First-principles data

crystal  symmetry  system  method  remark  result  experiment
Hf3CoNi2Si3  #156  -  SevenNet-0 (machine-learned potential)  -  lowest optical-branch frequency at the BZ center (negative for an imaginary mode) 62.36 cm⁻¹  -
TiCuSiP  #129  -  PBEsol  -  theoretical band-gap energy 0.0 eV  -
L10 PtFe  #123  -  LAK  not the ground state  theoretical band-gap energy 0.0 eV  -
C18H14O2Se2  #2  -  rVV10  doubtful  conduction-band effective mass 1.09 m_0  -
UCuBi2  #129  -  AM05  not the ground state  net magnetization 0.6 μB/atom  -
TiSnPtS6  #156  -0.8% biaxial strain in the (0001) plane  HSE06  -  theoretical direct band gap 1.297 eV  -
phosphorus  #10  -  HSE06+D3(BJ)  -  theoretical band-gap energy 0.0 eV  P (black phosphorus, Cmce): band gap = 0.31 eV (300 K)
SnPtS2Te2  #44  +1% uniaxial strain along [010]  r2SCAN  -  volume per atom 27 A^3/atom  -
Co5PdNi2  #160  -  PBEsol+DMFT  -  theoretical band-gap energy 0.0 eV  -
Zr3B2  #127  -  HSE06  -  lowest optical-branch frequency at the BZ center (negative for an imaginary mode) 67.57 cm⁻¹  -
reidite (zirconium silicate)  -  at 8 GPa  HSE06  -  theoretical band-gap energy 6.2 eV  ZrSiO4 (body-centred tetragonal, I41/amd) at ambient pressure: band gap = 6.5 eV (approximate experimental value)
Ta2WVTe8  #156  +1.6% biaxial strain in the (0001) plane  r²SCAN+rVV10  doubtful: the cells may be in different spin or electronic states, so their differences needn't come from the stated change  net magnetization 0.1 μB/atom  -
Al3B3N5Sb  #8  -  r²SCAN+rVV10  -  near-Fermi-level density of states (DOS, window half-width ≈ 0.4 eV) 0.139 states/eV per atom  -
InGa4P3Sb2  Imm2  +1.6% uniaxial strain along [001]  PBEsol0  -  theoretical direct band gap 1.270 eV  -
BaSrMnO4  I4mm  -  PBEsol  -  harmonic mean of the directional hole effective masses 1.874 m_0; VRH shear modulus G 65.57 GPa; VRH-averaged elastic modulus E 166.6 GPa; largest on-site spin moment 2.383 μB; Poisson's ratio νH in the Hill approximation 0.270; speed of sound (longitudinal, polycrystalline) 5.839 km/s  -
TlInF6  R-3  -  PBEsol  -  theoretical band-gap energy 2.8 eV  -
Al6N5As  R3  -  PBEsol  -  VRH shear modulus G 88.12 GPa; VRH-averaged elastic modulus E 223.6 GPa; elastic stiffness c11 295.9 GPa; elastic stiffness c12 114.5 GPa; elastic stiffness c13 85.09 GPa  -
Nb3B4  #71  +2.4% biaxial strain in the (010) plane  PBEsol  -  near-Fermi-level density of states (DOS, window half-width ≈ 0.2 eV) 0.293 states/eV per atom; ΔE vs. the undeformed cell 20.77 meV atom⁻¹; ⟨σ∥⟩ (tension positive) 13.29 GPa  -
Co3Mn2Al2Ni  #115  -  PBEsol+DMFT  -  largest screened d-shell local moment in the paramagnetic phase 3.288 μB; instantaneous d-shell moment (maximum over sites) 3.498 μB  -
C2N2O6S2  #15  at 1.5 GPa  HSE06+D3(BJ)  doubtful  conduction-band effective mass 3.80 m_0  -
Hg3Zn3S4Se2  #156  +0.75% uniaxial strain along [11-20]  PBEsol  -  volume per atom 23 A^3/atom  -
NbMnRhAl  #216  -  LDA  -  volume per atom 14 A^3/atom  -
In2Ga3P4Sb  #160  -1.5% uniaxial strain along [11-20]  PET-MAD-S 1.6 (machine-learned potential)  -  ΔE vs. the undeformed cell 1.645 meV atom⁻¹; applied uniaxial stress (σ > 0 for tension) -1.426 GPa  -
Ba3Al2Ge2  Immm  -  PET-MAD-S 1.6 (machine-learned potential)  -  VRH shear modulus G 23.52 GPa; VRH-averaged elastic modulus E 58.42 GPa; Poisson's ratio νH in the Hill approximation 0.242; speed of sound (longitudinal, polycrystalline) 3.901 km/s; polycrystalline transverse sound velocity 2.276 km/s; Debye temperature (elastic) 236.9 K  -
NbMoCo  Cm  at 5 GPa  r2SCAN  -  a-axis length 8.022 Å; lattice parameter b 7.426 Å; length of lattice vector c 6.126 Å; volumetric mass density 9.561 g/cm^3; average nearest-neighbor distance ⟨dNN⟩ 2.528 Å; minimum distance from Mo to its nearest neighbors 2.429 Å  -
Cs2TiClBr5  I4mm  -  PET-OMat-S (machine-learned potential)  without LO-TO splitting  top zone-centre optical mode 305 cm⁻¹  -
monoclinic Pt3Si  -  -2% biaxial strain in the (100) plane  PET-OMat-S (machine-learned potential)  -  ΔE vs. the undeformed cell 9.717 meV atom⁻¹; ⟨σ∥⟩ (tension positive) -4.876 GPa  -
Al9In3N2  #164  -  r2SCAN  -  near-Fermi-level density of states (DOS, window half-width ≈ 0.4 eV) 0.323 states/eV per atom  -
ScTa2Ga4  #139  -1.5% biaxial strain in the (001) plane  SevenNet-l3i5 (machine-learned potential)  -  ΔE vs. the undeformed cell 4.278 meV atom⁻¹; ⟨σ∥⟩ (tension positive) -2.586 GPa  -
Ag2SnGeSi2P6  #1  P1 order with 71% unlike pairs  HSE06  doubtful  theoretical band-gap energy 0.3 eV  -
Nb2Rh2InSb  I-42d  -  MS0  -  volume per atom 19 A^3/atom  -
Cr2TiW2N5  P3m1  -  HSE06  -  largest on-site spin moment 2.169 μB  -